Crystal & Space group & Theory & Formation energy [eV atom⁻¹] \\
\hline
CuHf2 & C2/m & r²SCAN & -0.08 \\